When Ag1 Ir1 Mg2 (F-43m) is calculated with DFT (r2SCAN), the volume is 16.5 Å³ per atom.
We ran r2SCAN+rVV10 on B14 H3 N15 Na2 O4 P2 (P-1) and found that its volume is 10.3 Å³ per atom.
When La1 Sb1 Te3 (R3m) is calculated with optB86b-vdW, the volume is 35.3 Å³ per atom.
When Co1 Ni4 Si8 Zn2 (I4/mmm) is calculated with DFT (PBEsol), the volume is 13.1 Å³ per atom.
We ran DFT (r2SCAN) on Ca5 O16 Rb22 (Pm) and found that its volume is 23.3 Å³ per atom.
When As2 Er4 Hf1 S1 Se2 (Immm) is calculated with r2SCAN+rVV10, the volume is 21.6 Å³ per atom.
When Cu2 Gd2 O5 (Pbam) is calculated with DFT (r2SCAN), the volume is 11.7 Å³ per atom.
When Fe2 S3 Sr1 (Pmc2_1) is calculated with DFT (r2SCAN), the volume is 21.4 Å³ per atom.
We ran r2SCAN+U on K1 O6 Te1 V1 (Cc) and found that its volume is 13.9 Å³ per atom.
We ran r2SCAN+U on LaCrO4 (I41/amd) and found that its volume is 15.0 Å³ per atom.
When Be3 Mg1 (Pm-3m) is calculated with DFT (PBEsol), the volume is 11.2 Å³ per atom.
We ran r2SCAN+rVV10 on Cs2 Ge1 Mg1 Te4 (Fddd) and found that its volume is 40.4 Å³ per atom.